Computed values

Calculations on tetragonal LuScAl2O6 in I-42m, No. 121 with DFT-r2SCAN yield a V/N of 9.6 Å3/atom.